Computed values

crystal, space group, system, functional, remark, result
zinc-blende AlAs, F-43m, "vacant As lattice site, +3 charge state, 1 × 10²⁰ defects per cm³, at 300 K within the relaxation time approximation, excluding scattering by free carriers", PBEsol (partly with r2SCAN force constants) + T-matrix and Boltzmann transport, the same calculation in r2SCAN missed its lab check on dopants that give free carriers; the defect's scattering is probably a little low; a lower structure may have been missed; this charge state may not be the stable one, 50% accumulation frequency of the lattice thermal conductivity 1.2 THz; Λph at 50% cumulative κph 260 nm
amorphous Al2O3 with 7.2 OH per nm², -, "reaction OH* + OctPO3H2 → C8H18O3P* + H2O (OctPO3H2 = octylphosphonic acid), 2.22 nm² cell, gas at 10 Pa", transition-state theory on optB88-vdW//r2SCAN+rVV10, r2SCAN+rVV10 missed its lab check on sticking probabilities; includes a surface proton's move; no saddle was found; one patch of a glass that a learned potential made; other bonds change too; the path is probably at a poor site; the slab has a lower form; with estimated vibrations, "log10(r_net / s⁻¹) per site at 150 °C, competing reactions neglected -3.0; log10(r_net / s⁻¹) per site at 250 °C, competing reactions neglected 0.7; log10(r_net / s⁻¹) per site at 350 °C, competing reactions neglected 2.9; log10(r_net / s⁻¹) per site at 450 °C, competing reactions neglected 4.0"